DFT results

KSi2N3 in P21/c
functional: a calculation of effective masses (r²SCAN on HSE06's structure, without spin-orbit coupling)
averaged hole mass from the r2SCAN meta-GGA: 0.86 m_e
electron DOS mass: 0.54 m_e
effective electron mass m$_n$* in the direction of lowest mass: 0.35 m_e
electron effective mass in the heaviest direction: 0.69 m_e
vertical energy gap from the conduction band edge to the next band up: 0.77 eV
density of states effective mass of holes m$_{dh}$: 1.29 m_e

3R beta-CuSCN
functional: r²SCAN+D4
heat of formation: 0.14 eV/atom

Rb$_2$ZrSnTe$_4$ in Ama2
functional: r²SCAN+rVV10
signed distance to the hull of all other phases (positive above): 39 meV atom⁻¹

Na2CaSiO4 in P213
functional: r²SCAN, of the electrons alone, at long wavelengths
refractive index: 1.636
refractive index anisotropy (Δn): 0.000
experiment: refractive index 1.6 (single crystal, at 589 nm, 298 K)

YAu$_3$F$_6$ in P$\bar{3}$1m
functional: DFT-HSE06
calculated direct band gap: 2.39 eV

YCd$_2$In in Fm$\bar{3}$m
functional: DFT-PBEsol
magnetic moment per atom: 0.00 μ_B/atom

RbNbO$_2$Cl$_2$ in Amm2
functional: DFT-r2SCAN
mass density: 3.53 g/cm³
cohesive energy: 4.96 eV/atom

K$_2$Ti$_2$O$_5$ in C2/m
functional: r²SCAN+rVV10
magnetic moment per atom: 0.00 μ_B/atom

defect chalcopyrite CdGa$_2$Te$_4$
functional: HSE06 with spin-orbit coupling
HSE06 band gap including spin-orbit coupling: 1.73 eV
spin-orbit split-off energy Δ$_{SO}$ (HSE06): 0.943 eV
HSE06 spin-splitting energy ΔE at the VBM: 0.000 meV
HSE06 valence-band-edge Rashba constant: 0.11 eV Å
HSE06 spin splitting at the conduction band minimum: 3 meV
Rashba parameter at the conduction band minimum (HSE06): 0.17 eV Å

Rb2LiVO4 in Cc, gap: HSE06
functional: the Bethe-Salpeter equation (on r²SCAN's bands)
BSE-calculated electron–hole binding energy of the lowest-lying spin-singlet exciton: 2.749 eV
energy offset ΔE of the lowest optically bright exciton from the lowest singlet state: 356 meV
splitting between the lowest singlet and the first non-dark singlet: 356 meV
total oscillator strength of the lowest bright exciton: 0.17 per nm³
f$_{osc}$ (first bright exciton, optimal polarization): 0.5 per nm³
exciton singlet–triplet splitting: 326.7 meV

Hf$_3$Te$_2$ in I4/mmm, wavelength: 633, thickness: 10
functional: r²SCAN+D4
lowest principal plasma energy: 1.10 eV
reflectance at 633 nm: 35 %
Q$_{LSP}$ (−ε′/ε″) at 633 nm: 0.00
CIELAB lightness: 67
a* value: -2
CIELAB b*: -3

LaCrF6 in R-3
functional: DFT-PBEsol
heat of formation: -3.33 eV/atom

Ce3AlN in Pm-3m
functional: DFT-PBEsol
volume per atom: 22.0 Å3/atom

ScMo3B4 in Pmm2
functional: r²SCAN with the coupling to phonons
r2SCAN Sommerfeld coefficient: 6.03 mJ/(mol K²)

Pb4SCl6 in Imm2
functional: r²SCAN+rVV10
volume per atom: 26.5 Å3/atom

LaBeN$_2$ in I$\bar{4}$2d
functional: DFT-r2SCAN
ω$_{max}$(Γ) without LO-TO splitting: 613 cm^-1
frequency of the lowest-lying optical mode: -67 cm^-1

SrPd2Zn2 in I4/mmm
functional: DFT-PBEsol
heat of formation: -0.50 eV/atom

chalcopyrite CdGeAs$_2$ in I$\bar{4}$2d
functional: DFT-r2SCAN
mass density: 5.50 g/cm³
signed distance to the hull of all other phases (positive above): -22 meV atom⁻¹
cohesive energy: 2.82 eV/atom
experiment: density 5.614 g/cm³ (tetragonal, single crystal)

α-NbO$_2$
functional: DFT-r2SCAN
clamped-ion dielectric permittivity ε(∞): 9.73
frequency of the lowest-lying optical mode: 72 cm^-1
wavenumber of the highest vibrational mode at the Brillouin zone center with TO–LO splitting: 777 cm^-1
highest principal index of refraction: 3.13
largest principal Born effective charge of Nb: 7.85 e
experiment: electronic permittivity 7.4 (low-temperature tetragonal, along c, 298 K, IR reflectance oscillator fit)

Ba$_2$AgPH$_2$ in P6$_3$/mmc
functional: DFT-r2SCAN
volume per atom: 23.6 Å3/atom

CsRbSn$_2$Br$_6$ in Amm2
functional: r²SCAN+rVV10
electron DOS mass: 0.40 m_e
effective electron mass m$_n$* in the direction of lowest mass: 0.07 m_e
electron effective mass in the heaviest direction: 1.08 m_e
vertical energy gap from the conduction band edge to the next band up: 0.26 eV
density of states effective mass of holes m$_{dh}$: 0.11 m_e
hole effective mass in the lightest direction: 0.09 m_e

AcTeS in I4/mmm
functional: DFT-r2SCAN
mass density: 7.23 g/cm³
signed distance to the hull of all other phases (positive above): 82 meV atom⁻¹
cohesive energy: 4.83 eV/atom
density of states at the Fermi level: 0.18 per eV per atom

Ba$_2$Mg$_3$SiAs$_2$ in P6$_3$/mmc
functional: DFT-HSE06
calculated direct band gap: 0.91 eV

α-TiPt
functional: DFT-r2SCAN
calculated VBM–CBM gap: 0.00 eV

BaBi in P4/mmm
functional: r²SCAN+rVV10
mass density: 7.64 g/cm³
cohesive energy: 3.42 eV/atom
density of states at the Fermi level: 0.45 per eV per atom

BaMg$_2$Au$_2$ in I4/mmm
functional: DFT-r2SCAN
r2SCAN resistivity of a square wire of width 8 nm at room temperature: 26.5 μΩ cm

Li$_8$CuN$_3$ in P6/mmm
functional: DFT-HSE06
calculated VBM–CBM gap: 1.53 eV

rhombohedral CsGeBr$_3$ in R3m
functional: r²SCAN+rVV10
magnetic moment per atom: 0.00 μ_B/atom

LiDyTi$_2$O$_6$ in Pmc2$_1$
functional: DFT-r2SCAN
remark: without LO-TO splitting
ω$_{max}$(Γ): 814 cm^-1

AsTeI in P3m1
functional: r²SCAN+D4
volume per atom: 32.3 Å3/atom

LuZrO$_3$I in C2/m
functional: DFT-HSE06
calculated direct band gap: 4.11 eV

ZnHfSe$_3$ in Cmc2$_1$
functional: a calculation of effective masses (r²SCAN on HSE06+D3's structure, without spin-orbit coupling)
energy separation between the VBM and the opposite-spin valence band edge: 0.00 eV